compound, symmetry, case, functional, remark, result
ScGe₂, C2/c, "substitutional Zr impurity at the Sc site, 1 in 10", DFT-r2SCAN, -, substitution energy -0.24 eV
K₂TlAsCl₆, R3, "substitutional Sr impurity at the K site (site 1 of 2), 1 in 6", WC, doubtful: it includes the strain energy of another functional's geometry, substitution energy -0.49 eV
V₄GaC₃, P6₃/mmc, "substitutional B impurity at the C site (site 1 of 2), 16.7% B", optB88-vdW, -, density of states within about 0.4 eV of the Fermi level 0.434 states/eV per atom
Y₂CoIr₂Rh, C2/m, -, DFT-HSE06, -, transverse speed of sound in a polycrystal 2.415 km/s; elastic Debye temperature 314.9 K
Cd2HgTe3, Imm2, "(010) surface, 20.7 Å film", DFT-PBEsol, -, electron affinity 4.40 eV
KNiAu₃C₆N₆, P312, "neutral missing C atom, 34-atom cell", DFT-r2SCAN, -, mean outward shift of the defect site's first shell of neighbours -0.161 Å; largest shift of a host atom 1.030 Å
WHfS₄, C2/m, -, rSCAN, doubtful: it includes the strain energy of another functional's geometry, energy of formation -1.12 eV/atom
ScPdAg, Cmcm, "neutral Ag vacancy, 36-atom cell", r2SCAN+SOC, -, density of states within about 0.4 eV of the Fermi level 0.472 states/eV per atom
A15 Mo₃Sn, -, "substitutional Ta impurity at the Mo site, 1 in 24", DFT-HSE06, doubtful: it includes the strain energy of another functional's geometry, substitution energy -0.54 eV
Sr₃Au₂Sn₂Pb₂, Cm, -, DFT-PBEsol, -, density of states within about 0.4 eV of the Fermi level 0.405 states/eV per atom; shear modulus (Hill average) 21.57 GPa; Young's modulus (Hill average) 55.89 GPa; highest zone-centre vibration of the computed cell 161.6 cm⁻¹; energy of mixing from Sr3Au2Sn4 and Sr3Au2Pb4 in the C2/m structure 1.752 meV/atom; Poisson's ratio (Hill average) 0.296
La₂Pt₆Zn, -, "thin (0001)-oriented layer, about 12 Å thick (on the ordered crystal's own axes), with Ni for the outermost Pt", vdW-DF-cx, -, density of states within about 0.2 eV of the Fermi level 0.389 states/eV per atom
Ca2Y2Au3, R-3m, -, DFT (LDA), -, energy of formation -0.69 eV/atom
h-TiAl₂, -, "substitutional Sn impurity at the Al site (site 1 of 3), 1 in 24", rMS-RPBEl, -, density of states within about 0.4 eV of the Fermi level 0.457 states/eV per atom
CuInGeO₄, Cc, "substitutional Sn impurity at the Ge site, 1 in 4", B3LYP, -, calculated widest gap near the Fermi level 1.312 eV; calculated gap between filled and empty levels 1.312 eV
(11-20)-oriented BaFeO₆I surface, P312, 5.2 Å film, r2SCAN+rVV10, not the ground state, net moment 0.33 μB/atom
Ba₃O, Cmme, -, DFT-HSE06, -, density of states within about 0.2 eV of the Fermi level 0.842 states/eV per atom
MgAgCl3, P-31m, "(10-10) surface, 22.7 Å film", DFT-HSE06, -, ionization energy 8.26 eV
LiLa₂FeO₆, R-3, "substitutional Rh impurity at the Fe site, 1 in 4", DFT-HSE06, not the ground state, calculated gap between filled and empty levels 1.518 eV; net spin moment of the cell 11 μB; largest spin moment on one atom 2.719 μB
Cd₃Zn₂SSe₄, R3m, -, DFT-HSE06, -, lattice constant a 4.174 Å; lattice constant c 51.49 Å; density 5.231 g/cm³; mean distance to the nearest neighbour 2.525 Å; shortest distance between two atoms 2.463 Å
La3MnGaS7, P63, "P substituting for S (site 1 of 3), 1 in 14", DFT-PBEsol, not the ground state, substitution energy 2.31 eV
(0001)-oriented Pt₃Te₈ surface, R-3, 3.6 Å film, DFT (LDA), -, work function 4.28 eV
Sr₃Cu₂Ga₇, C2/m, -, DFT-HSE06, -, density of states within about 0.4 eV of the Fermi level 0.323 states/eV per atom
Ga₄Al₄As₇Sb, Cm, "neutral missing As atom (site 3 of 7), 32-atom cell", DFT-r2SCAN, -, net spin moment of the cell 0.917 μB; largest spin moment on one atom 0.117 μB
TmNi4Au, F-43m, "Cd substituting for Au, 1 in 4", DFT-PBEsol, -, lattice constant a 6.856 Å; mean distance from the doped site to its 16 nearest neighbours 2.882 Å; change in volume per atom 0.552 %